Simulation summary

According to LAK, O6 Sc1 Y3 (R-3) has a median energy of the optical transitions of 9.190 eV.

At the r2SCAN+D3(BJ) level, C1 Cu1 N1 O1 (P21/m) shows a median energy of the optical transitions of 4.751 eV.

According to r²SCAN, Au1 Cl6 Cs2 Cu1 (I4/mmm) has a median energy of the optical transitions of 1.014 eV.

According to HSE06, 3R-LaCuO2 has a median energy of the optical transitions of 8.288 eV.

At the PBEsol level, silver aluminium sulfide (P3m1) shows a median energy of the optical transitions of 5.360 eV.

At the LC-ωPBE level, F3 H1 Mg8 N4 (R-3m) shows a median energy of the optical transitions of 14.81 eV.

At the HSE06 level, Ca3TeC3 (P-6m2) shows a median energy of the optical transitions of 5.758 eV.

According to mBJ, SiO2 (Ibam) has a median energy of the optical transitions of 16.73 eV.

At the HLE17 level, BaAlSiH (P3m1) shows a median energy of the optical transitions of 3.263 eV.

According to LAK, Al6 N5 P1 (R3) has a median energy of the optical transitions of 8.350 eV.

At the HSE06+D3(BJ) level, Hf1 S6 Sn2 (C2/m) shows a median energy of the optical transitions of 6.417 eV.

According to HSE06, Ag1 Cl4 Cs2 Li1 (P4mm) has a median energy of the optical transitions of 11.37 eV.

According to HSE06, Zn4S3Te (Cm) has a median energy of the optical transitions of 6.590 eV.

At the HSE06 level, SrSeV2O8 (C2/m) shows a median energy of the optical transitions of 6.827 eV.

According to LDA, a S dopant on an O site (site 1 of 2) in Ge2 O8 Ta1 Y1 (I-4m2) (12.5% S) has a median energy of the optical transitions of 7.209 eV.

According to evGW0@PBEsol, ordered AgBTe0.5Se1.5 (P1) has a median energy of the optical transitions of 5.200 eV.

According to DD-RSH-CAM, Bi2 Li4 Sr1 (C2/m) has a median energy of the optical transitions of 3.353 eV.

According to HSE06, Cu2 Ga2 Se5 Zn1 (Cm) has a median energy of the optical transitions of 5.638 eV.

At the r2SCAN+rVV10 level, Sn3GeO6 (R3) shows a median energy of the optical transitions of 6.909 eV and an energy of mixing from Sn2O3 and Ge2O3 in the R-3 structure of 44.93 meV/atom.

According to rev-vdW-DF2, Hf1 S1 Se1 (P21/m) has a median energy of the optical transitions of 3.038 eV.

According to DD-r2SCANH, ordered B2CSe0.75S0.25 (C2) has a median energy of the optical transitions of 7.861 eV.

According to SCAN, ordered Ag2Si0.5Ge0.5S3 (Cm) has a median energy of the optical transitions of 5.494 eV.

According to LDA, As1 Ba3 P1 S8 (P3m1) has a median energy of the optical transitions of 5.719 eV.

At the DD-RSH-CAM level, ordered Cs0.5Rb0.5CaAs (P4mm) shows a median energy of the optical transitions of 4.734 eV.